Calculated properties

Compound & System & Theory & Hirshfeld group charge of each CH$_{2}$ [e] \\
\hline
gaseous c-C4H8 & name: cyclobutane & ωB97X-D3(BJ) & 0.00 \\